First-principles data

We ran r²SCAN ΔSCF on r²SCAN+rVV10 geometries on a surface Ni atom (bonded to 4 Si, and to C of the adsorbate; 0.2 Å above the adsorbate-free surface's top heavy atom) beside intact adsorbed Cr(CO)6 on clean NiSi(010) (Pnma setting, b the shortest axis) (surface coverage 0.89 nm⁻²) (remark: its lab check passed, but had no case like this; the thin slab distorts; the surface is metastable, as it has a lower form; its calibration, in a metal, may not carry over; at best metastable, as a reacted form is lower) and found that its binding energy of the Ni 2p3/2 photoemission line (zero at the Fermi level, calibrated using one measured line) is 852.99 eV.